First-principles data

r2SCAN-D4//ωB97X-D3(BJ) run on product complex of the gas-phase protolysis Rh(CH2CHCHCH2)Cp + CH3SH → Rh(CH2CHCHCH2)(CH3S) + CpH, multiplicity = 1 (remark: not checked against measurements) finished: H − H(separated reactants) at 298 K = 10.4 kJ mol⁻¹
PBE0-D3(BJ)//ωB97X-D3(BJ) run on the reactant complex of the gas-phase reaction Al(CH3CH(CH3)O)(CH3)2 + Si(OH)3(Si(OH)3) → Al(CH3CH(CH3)O)(Si(OH)3)(CH3) + Si(OH)3(CH3), singlet; second reactant: a molecular model of an oxygen vacancy, which is an Si-Si bond; surface modeled: silica (remark: not checked against measurements) finished: H − H(separated reactants) at 298 K = -122.6 kJ mol⁻¹
PW6B95-D3(BJ)//ωB97X-D3(BJ) (ωB97X-V for some structures) run on reactant complex of the gas-phase ligand exchange MoO2(acac)2 + BCl3 → MoO2(acac)Cl + BCl2OC(CH3)(CHC(CH3)(O)), singlet; acac: acetylacetonate (remark: not checked against measurements) finished: H − H(separated reactants) at 298 K = -82.7 kJ mol⁻¹
ωB97M-V//ωB97X-D3(BJ) run on reactant complex of the gas-phase ligand exchange ScCl3 + Si(CH3)3(N(CH3)2) → Sc(N(CH3)2)Cl2 + SiCl(CH3)3, multiplicity = 1 (remark: not checked against measurements) finished: H − H(separated reactants) at 298 K = -172.0 kJ mol⁻¹
PBE0-D3(BJ)//ωB97X-D3(BJ) run on prereaction complex for the insertion RuF5(g) + SiF2(g) → Ru(SiF3)F4(g), on the quartet potential energy surface (remark: not checked against measurements) finished: H − H(separated reactants) at 298 K = -172.9 kJ mol⁻¹
PBE0-D3(BJ)//ωB97X-D3(BJ) run on ligand-exchange intermediate for PtCl2(CO)2(g) + GeH4(g) → PtHCl(CO)2(g) + GeH3Cl(g), on the singlet surface, with no reacting bonds present except the existing Pt–Cl and the new Pt–H (remark: not checked against measurements) finished: H − H(separated reactants) at 298 K = 28.8 kJ mol⁻¹
PBE0-D3(BJ)//ωB97X-D3(BJ) run on product complex of the gas-phase protolysis InCp + HI → InI + CpH, multiplicity = 1 (remark: not checked against measurements) finished: H − H(separated reactants) at 298 K = -84.8 kJ mol⁻¹
PBE0-D3(BJ)//ωB97X-D3(BJ) run on the reactant complex of the gas-phase ligand exchange Al(CH3CH(CH3)O)(CH3)2 + Ga(CH3)3 → Al(CH3)3 + Ga(CH3CH(CH3)O)(CH3)2, singlet (remark: not checked against measurements) finished: H − H(separated reactants) at 298 K = -59.1 kJ mol⁻¹
PBE0-D3(BJ)//ωB97X-D3(BJ) run on the reactant complex of the gas-phase ligand exchange MoH(O)2Cl + BH3 → MoH2(O)2 + BH2Cl, singlet (remark: not checked against measurements) finished: H − H(separated reactants) at 298 K = -156.2 kJ mol⁻¹
PBE0-D3(BJ)//ωB97X-D3(BJ) run on exit-channel complex of the protolysis ZrHF3(g) + H2(g) → ZrH2F2(g) + HF(g), multiplicity = 1 (remark: not checked against measurements) finished: H − H(separated reactants) at 298 K = 183.7 kJ mol⁻¹
r2SCAN-D4//ωB97X-D3(BJ) run on product complex of the gas-phase ligand exchange TiH2CpCl + SiH4 → TiH3Cp + SiH3Cl, multiplicity = 1 (remark: not checked against measurements) finished: H − H(separated reactants) at 298 K = 56.9 kJ mol⁻¹
ωB97M-V//ωB97X-D3(BJ) run on reactant complex of the gas-phase abstraction Ru(CH2CHCHCH2)(PhEt) + NH2 → Ru(cyclo[C(CHCH3)CHCHCHCHCH])(CH2CHCHCH2) + NH3, doublet; PhEt: ethylbenzene (remark: not checked against measurements) finished: H − H(separated reactants) at 298 K = -19.6 kJ mol⁻¹